[DFT-r2SCAN] hexagonal WZnN₂ in P6₃mc: per-axis rms displacement of Zn atoms from equilibrium at 298 K = 0.081 Å, per-axis rms displacement of W atoms from equilibrium at 298 K = 0.040 Å, per-axis rms displacement of N atoms from equilibrium at 298 K = 0.058 Å
[DFT-r2SCAN] monoclinic ZrSmF₇ in P2₁ (remark: signs depend on the cell's orientation): r22 = 0.56 pm/V, r32 = 0.21 pm/V, r43 = 0.15 pm/V, r12 = -0.14 pm/V, r52 = 0.14 pm/V, r41 = 0.09 pm/V